{"compound": "CSi9", "space_group": "R3m, no. 160", "method": "GFN1-xTB (tight binding)", "volume [Å³ per atom]": 20}
{"compound": "ZrSHCl", "space_group": "R3m, no. 160", "system": "+1.2% uniaxial strain along [1-100]", "method": "PET-OMat-S+D3(BJ) (machine-learned potential)", "volume [Å³ per atom]": 17}